Simulation summary

crystal & space group & method & L* (CIELAB colour) & a* (CIELAB colour) & CIELAB b* (+ yellow, − blue) & C*$_{ab}$ \\
\hline
SnIn$_{2}$Au$_{4}$ & R$\bar{3}$m, rhombohedral & r2SCAN & 93 & 0.00 & 3 & 3 \\
In$_{7}$HfMg$_{4}$ & P$\bar{3}$m1, trigonal & r2SCAN & 92 & -1 & -1 & 1 \\